Crystal	Space group	System	Theory	Remark	Result
perovskite BaZrO<sub>3</sub> with 1 N_O and 1 F_O substitutions in 8 formula units	-	most stable configuration found, relaxed to zero stress, Pmm2, a<sub>pc</sub> ≤ b<sub>pc</sub> ≤ c<sub>pc</sub>, single-domain at 0 K, fixed strain	LDA	not checked against measurements; its symmetry isn't settled	relative permittivity ε<sub>r</sub> in the c direction from the D–E chord between ±1 MV/cm 48.5; change in c-axis polarization from 0 to 1 MV/cm 4.21 μC/cm2; stored energy density at 1 MV/cm along the c axis 2.09 J/cm³
non-crystalline In-Ga oxide of metal composition In:Ga = 2:1	-	In atom (with a share of the trapped electrons; neighbours O at 2.11, 2.16, 2.31 and 2.48 Å; nearest metal Ga at 2.65 Å; 1.61 Å from the defect) at an O vacancy holding one H (charge -1; as H on metal; the missing O was bonded to 2 In and 1 Ga; nearest metals In at 1.6 Å, Ga at 1.8 Å, In at 2.2 Å, In at 3.5 Å and In at 3.5 Å)	HSE06 ΔSCF on r2SCAN geometries	not checked against measurements; a learned potential made the glass; it may ionize in a larger cell; metals trap two of the electrons, and in HSE06 such forms are almost never as stable as charge +1; without the cell's charged background, about 0.2 eV higher per unit of positive charge	In 3d core-level binding energy shift relative to the In average in the defect-free film -0.51 eV
amorphous 5:1:6 indium-gallium-zinc oxide	-	30 In atoms, quenched structure 5, no defects	r2SCAN	not checked against measurements; a learned potential made the glass	initial-state contribution to the indium 1s binding-energy shift, averaged over the 19 atoms bonded to 5 O and referenced to the average of all indium atoms 0.04 eV; initial-state contribution to the indium 1s binding-energy shift, averaged over the 10 atoms bonded to 6 O and referenced to the average of all indium atoms -0.06 eV
lone Au adatom at a step of V(110) whose edge runs along a close-packed row	-	-	PBEsol	the same calculation in r2SCAN+rVV10 missed its lab check on barriers; a lower route may have been missed	step-descent barrier by hopping, from the upper step edge 0.642 eV; step-down diffusion barrier via atomic exchange, relative to the upper-edge site 0.436 eV
B1 MgO	-	(Sc<sub>Mg</sub> + H<sub>i</sub>) complex, charge 0, atom: Sc with 1 H at 1.72 Å and 6 O at 2.17 to 2.19 Å, part of the defect	PBEsol ΔSCF on r2SCAN geometries	such values missed their lab check, which had only other elements	Sc 2p BE shift referenced to the scandium-on-magnesium defect with charge +1 -1.47 eV
amorphous 2:1:1 indium-gallium-zinc oxide	-	O atom (of a hydroxyl; neighbours In at 2.10 Å (which has 5 O), In at 2.17 Å (5 O), In at 2.27 Å (6 O); H at 0.997 Å; 1.0 Å from the defect) at interstitial H (charge +1; as a hydroxyl; nearest metals In at 2.4 Å, In at 2.5 Å, Ga at 2.6 Å, In at 2.8 Å and In at 3.0 Å), convolved with a 1 eV broadening function, energies calibrated on the observed peak of ZnO	r2SCAN with half a core hole	not checked against measurements; a learned potential made the glass	cross section at the 1st of 2 maxima in the O K-edge NEXAFS spectrum 0.76 Mb; oxygen K-edge photoabsorption cross section at peak 2 of 2 1.67 Mb
lone Co adatom on the Ni-alloyed Ta(110) surface, with Ni in 25% of top-layer sites	-	-	PBEsol	the adatom is metastable, as it's lower once it enters or rearranges the surface; the adatom is partly embedded, or the surface buckles under it; functionals disagree on its spin; the added element's arrangement is assumed	energy change on exchange with a top-layer atom -0.192 eV
amorphous 1:3:6 indium-gallium-zinc oxide	-	O atom (bonded to 2 Ga and 1 Zn; to 2 Ga and 2 Zn without the defect; 3.75 Å from the defect) at an O vacancy (charge +2; the missing O was bonded to 1 Ga and 3 Zn; nearest metals Zn at 2.2 Å, Ga at 2.3 Å, Zn at 2.5 Å, Zn at 2.6 Å and Ga at 3.1 Å)	HSE06 on r2SCAN geometries	such values missed their lab check; a learned potential made the glass; includes a lasting rearrangement of the glass	C_Q (e²qQ/h) of ¹⁷O 4.14 MHz
amorphous 1:2:1 indium-gallium-zinc oxide	-	O atom (bonded to 1 In, 1 Ga and 2 Zn; 2.54 Å from the defect) at an O vacancy holding one H (charge -1; as H on metal; the missing O was bonded to 1 In, 1 Ga and 1 Zn; nearest metals Ga at 1.8 Å, Zn at 2.1 Å, In at 2.6 Å, Zn at 3.0 Å and Ga at 3.2 Å)	LAK on r2SCAN geometries	such values missed their lab check; a learned potential made the glass; it may ionize in a larger cell; metals trap two of the electrons, and in HSE06 such forms are almost never as stable as charge +1; the sign means little, as η is near 1	C_Q (e²qQ/h) of ¹⁷O -3.27 MHz
NH<sub>2</sub> adsorbed on fluorinated α-Al<sub>2</sub>O<sub>3</sub>(0001) with 5.1 terminal F and 5.1 bridging F per nm²	-	molecular adsorbate, areal density 0.73 nm⁻²	r2SCAN+rVV10	-	distortion energy of the surface on adsorption 0.80 eV; ΔE<sub>def</sub> of the adsorbate 0.02 eV; interaction energy of the deformed adsorbate and surface -2.32 eV; nonlocal correlation contribution to the adsorption energy (dispersion) -0.14 eV; zero-point energy change upon adsorption (ΔZPE) 0.14 eV; maximum harmonic frequency of the adsorbate 3529 cm⁻¹
Ir	Fm-3m	cobalt impurity atom on the (111) facet, Co substituting for a mid-terrace surface Ir atom on unreconstructed vicinal (332), close-packed B-type steps (triangular microfacet), terrace width 12.5 Å, one Co per 8.1 Å of step	PBEsol	-	Co site moment, m(Co) 1.5 μ_B
adsorbate-free Al(111)	-	band of the rock of CH3 bonded to N (the 3rd highest in wavenumber of 3 such; one mode per cell) at the reacting site before the step SiMe3* → SiMe2* + Me* (earlier: SiMe3(NMe2) dissociates at its bond to NMe2), in-plane cell area of 1.1 nm²	rev-vdW-DF2	such values missed their lab check in r2SCAN+rVV10	wave number (harmonic) 1064 cm⁻¹
hydroxylated (0001) surface of wurtzite ZnO with 5.6 bridging OH groups per nm²	-	surface O atom (bonded to Zn, and to Sn of the adsorbate; accepting an H bond from O; 0.5 Å above the adsorbate-free surface's top heavy atom) beside the adsorbed product of the step O-Sn(NMe2)3* + H2O → O-Sn(NMe2)2(OH)* + HNMe2 (earlier: Sn(NMe2)4 binds at O-H and loses NMe2 as HNMe2), surface coverage 0.92 nm⁻²	r2SCAN on r2SCAN+rVV10 geometries	the slab has an unscreened polarization field; the product may have lower forms	Q<sub>Bader</sub> of O (ground state) -1.23 e; Bader charge on O in the core-hole state, including the charge of the hole -0.76 e
an extra Cl atom in amorphous Ru72B28	-	in one cell, at the most stable site, with nearby atoms Ru 2.30, Ru 2.30, Ru 2.32, Ru 2.33, Ru 2.49, Ru 2.85 Å away, without zero-point energy	RPBE on rescaled r2SCAN geometries	not checked against measurements; a most stable site has a host atom moved to another place, and a lower one may have been missed; a learned potential made the glass	energy of solution per solute atom at the most favorable site with respect to gas-phase Cl<sub>2</sub> 2.44 eV
zinc-blende GaAs	-	(O<sub>As</sub> + Sn<sub>Ga</sub>) complex, charge +1, spin 1/2, about C3v symmetry, nucleus: As with 3 Ga at 2.46 to 2.47 Å and 1 Sn at 2.61 Å, 2.61 Å from the atom with the most spin, mean of 3 alike	r2SCAN on HSE06 geometries	this charge is never the stable one; the isotropic part lacks core polarization; in a test radical the isotropic part was over 25% off the all-electron value	isotropic part of the ⁷⁵As hyperfine interaction 20.8 MHz; b(⁷⁵As) (anisotropic hf term, A∥ = a + 2b) 31.0 MHz
the gas-phase oxidative addition RhH(PF3)3 + H2O → RhH2(OH)(PF3)3	-	-	transition-state theory with Eckart tunneling on r2SCAN-D4//ωB97X-D3(BJ)	the same calculation in ωB97M-V missed its lab check on rates; may be far slower at low pressure	log10(k<sub>∞</sub>/cm³ molecule⁻¹ s⁻¹) at 100 °C -28.1; log10(k<sub>∞</sub>/cm³ molecule⁻¹ s⁻¹) at 200 °C -25.1; log10(k<sub>∞</sub>/cm³ molecule⁻¹ s⁻¹) at 300 °C -23.1; log10(k<sub>∞</sub>/cm³ molecule⁻¹ s⁻¹) at 400 °C -21.6